compound	case	functional	remark	transition level above valence band (+1/-1) [eV]	transition level below conduction band (+1/-1) [eV]
spurrite (Ca5Si2O8(CO3))	H at an interstitial site	r2SCAN with HSE06 band edges	further charges may be stable	4.05	2.34